Calculated properties

Compound & System & Functional & Result \\
\hline
reaction hfac* + O* → CF3C(O)CC(CF3)O* + OH* on Cu(111) & hfac: hexafluoroacetylacetonate & rev-vdW-DF2 & C-H bond length in the transition state (breaking bond) 1.35 Å; TS H···O distance (bond formation) 1.30 Å; ν_imag of the transition state (magnitude, slab frozen) 1216 cm^-1; net Bader charge on the adsorbate in the activated complex -1.65 e; zero-point energy correction to the forward activation energy -0.16 eV \\
the reaction (CH3)3CNH2* → CH3C(CH2)(CH3)NH2* + H* on Rh(111) & - & rev-vdW-DF2 & C-H bond length in the transition state (breaking bond) 1.52 Å; ν_imag of the transition state (magnitude, slab frozen) 946 cm^-1; net Bader charge on the adsorbate in the activated complex 0.13 e; zero-point energy correction to the forward activation energy -0.16 eV \\
c-[C(CC)CHCHC(CH)CHCH]* + O* → c-[C(C)CHCHC(CC)CHCH]* + OH* on Ru(0001) & - & rev-vdW-DF2 & C-H bond length in the transition state (breaking bond) 1.45 Å; TS H···O distance (bond formation) 1.27 Å; ν_imag of the transition state (magnitude, slab frozen) 1576 cm^-1; net Bader charge on the adsorbate in the activated complex -2.07 e; zero-point energy correction to the forward activation energy -0.15 eV \\
surface reaction acac(ads) + O(ads) → CH3C(O)CHC(CH2)O(ads) + OH(ads) on Mo(111) & acac: acetylacetonate & rev-vdW-DF2 & C-H bond length in the transition state (breaking bond) 1.47 Å; TS H···O distance (bond formation) 1.31 Å; ν_imag of the transition state (magnitude, slab frozen) 1479 cm^-1; net Bader charge on the adsorbate in the activated complex -2.56 e; zero-point energy correction to the forward activation energy -0.17 eV \\
CH2OH* → CHOH* + H* on the Ni/Si-terminated NiSi(010) surface (lattice parameters b < a < c) & - & rev-vdW-DF2 & C-H bond length in the transition state (breaking bond) 1.80 Å; ν_imag of the transition state (magnitude, slab frozen) 669 cm^-1; net Bader charge on the adsorbate in the activated complex -0.94 e; zero-point energy correction to the forward activation energy -0.16 eV \\
reaction CHCC(C)CHCHC* + O* → CCHCHC(C)CC* + OH* on the Ir(211) surface & - & rev-vdW-DF2 & C-H bond length in the transition state (breaking bond) 1.50 Å; TS H···O distance (bond formation) 1.14 Å; ν_imag of the transition state (magnitude, slab frozen) 1096 cm^-1; net Bader charge on the adsorbate in the activated complex -1.39 e; zero-point energy correction to the forward activation energy -0.11 eV \\
scission of chemisorbed CH3CCCCH2 into adsorbed CH2CCCCH2 and adsorbed H on CsCl-type RuSi(110) with Ru/Si termination & - & rev-vdW-DF2 & C-H bond length in the transition state (breaking bond) 1.68 Å; ν_imag of the transition state (magnitude, slab frozen) 704 cm^-1; net Bader charge on the adsorbate in the activated complex -1.71 e; zero-point energy correction to the forward activation energy -0.14 eV \\